Simulation summary

DFT-r2SCAN predicts that LaPd4GaAl2 (R-3m) has a DOS at the Fermi level of 0.45 per eV per atom.
DFT-r2SCAN gives ScTaFe2 (P4/mmm) an average QTAIM charge of Sc of 1.42 e, an average QTAIM charge of Ta of 0.87 e and an average QTAIM charge of Fe of -1.14 e.
DFT-r2SCAN predicts that Zr2CrZn16 (R3m) has a formation energy from the elements of -0.16 eV atom⁻¹.
r2SCAN+rVV10 predicts that C13H8Br3CuN2O (Pc) has a closest N–H contact distance of 1.01 Å, a closest H–C contact distance of 1.08 Å, a closest N–C contact distance of 1.32 Å, a nearest-neighbour C–C distance of 1.37 Å, a closest C–O contact distance of 1.37 Å and a closest C–Br contact distance of 1.89 Å.
DFT-r2SCAN predicts that Rb2ScTe3O12 (R-3m) has a density of states at the Fermi energy including spin-orbit interaction of 0.30 per eV per atom.
DFT-r2SCAN gives AlTc3O12 (R3c) an average QTAIM charge of Al of 2.62 e, an average QTAIM charge of Tc of 2.64 e and an average QTAIM charge of O of -0.88 e.
r2SCAN+rVV10 predicts that Sn3AsTeSe (P21/m) has a Sn-5s N(E_F) per eV per Sn atom of 0.17, a Sn-5p N(E_F) per eV per Sn atom of 0.13, an As-4s N(E_F) per eV per As atom of 0.030, an As-4p N(E_F) per eV per As atom of 0.45, a Te-5s N(E_F) per eV per Te atom of 0.018 and a Te-5p N(E_F) per eV per Te atom of 0.45.
DFT-r2SCAN gives SmPS (Pnma) a Sm 5d electron count per atom (filled states) of 1.9, a P 3p electron count per atom (filled states) of 3.5, a S 3p electron count per atom (filled states) of 4.7 and a barycentre of the filled part of the S 3p band referenced to the valence band edge E_v of -2.69 eV.